Simulation summary

When substitution of Si by B at the coincidence interface formed by the Si-terminated (111) surface of NiSi₂ and the Ta-terminated (0001) surface of WC-type TaN (lowest-energy site, one solute atom per 0.88 nm², 7:12 surface unit cell match, twist angle 10.9°, TaN strain -1% and -1%) is calculated with r2SCAN (remark: an idealized interface, with no sites tried inside the TaN), the nearest Ni neighbour distance from the B solute is 2.11 Å, the nearest Si neighbour distance from the B solute is 2.15 Å, the nearest Ta neighbour distance from the B solute is 2.33 Å, the Bader partial charge of the B impurity atom is -0.90 e and the Voronoi cell volume of the B solute is 12.3 Å^3.